Calculated properties

crystal; space group; observed; theory; remark; result
PdNiMn2; P4/nmm; -; GGA-PBEsol; not the ground state; "Young's modulus E in the Hill approximation 198.6 GPa; elastic stiffness coefficient c11 291.3 GPa; elastic stiffness coefficient c12 81.56 GPa; elastic stiffness coefficient c13 156.3 GPa; elastic stiffness coefficient c33 235.4 GPa; elastic stiffness coefficient c44 102.8 GPa"
fcc argon; Fm-3m; Young's modulus 2.6 GPa (solid, 76.8 K, Hill average of single-crystal elastic constants), C11 2.77 GPa (solid, single crystal, 80 K), C12 2.39 GPa (fcc, 10 K); HSE06+D3; doubtful: the result may have an error that comes from the set-up or the analysis; "Young's modulus E in the Hill approximation 2.92 GPa; elastic stiffness coefficient c11 4.92 GPa; elastic stiffness coefficient c12 3.68 GPa"
PbNaSeF; P4/nmm; -; GGA-PBEsol; doubtful: the cell is unstable against strain in DFT; "Young's modulus E in the Hill approximation 32.11 GPa; Poisson's ratio from the Hill-averaged bulk and shear moduli 0.387; longitudinal wave speed c_L in a polycrystal 3.113 km s⁻¹; polycrystalline transverse sound velocity 1.336 km s⁻¹; θ_D from the mean sound velocity 162.9 K"